First-principles data

interstitial F at the asymmetric 52.2° grain boundary (3 -4 0)/(2 -11 10) (Σ75) in bcc Mo, site ranked 2 of 129 from the most stable by a learned potential, 0.67 solute atoms per nm² by DFT-PBEsol (remark: not checked against measurements) => segregation energy from its most stable site in bulk Mo (negative if bound) -2.94 eV